Within PBEsol, Ba$_{4}$PtP(001) surface in C2/c (6.3 Å film) is found to have a vacuum work function of 2.4 eV.